Computed values

Ti4IrCu3 (P4/mmm) by MACE-MPA-0 (machine-learned potential) (remark: without LO-TO splitting) => ω_max(Γ) 251 cm-1
rhombohedral ordered KCl0.5Br0.5 (R-3m, #166) by PBEsol => static ε_r 5
tetragonal magnesium niobate (P42/mnm, #136) by PBEsol => static ε_r 57; vs expt.: MgNb2O6 (Pbcn): static permittivity 21 (ceramic, 298 K)
cubic Pb2ZrSnO6 (Fm-3m, #225) by HSE06@PBE => calculated E_gap 3.7 eV